First-principles data

Calculations on an SnS-type monolayer of SnSiSeTe (Si and Te above, Sn and Se below) (uniform polarization reversal at fixed lattice, at the transition state) with r²SCAN+rVV10 (remark: not checked against measurements) yield a Sn–Te separation, Sn with coordination 5 of 2.86 angstrom, a shortest Sn–Se interatomic distance for Sn with 5 neighbours of 2.89 angstrom, a longest Sn-Se distance for 5-coordinate Sn of 3.19 angstrom, a Si–Se separation, Si with coordination 5 of 2.40 angstrom, a shortest Si–Te interatomic distance for Si with 5 neighbours of 2.86 angstrom and a longest Si-Te distance for 5-coordinate Si of 3.25 angstrom.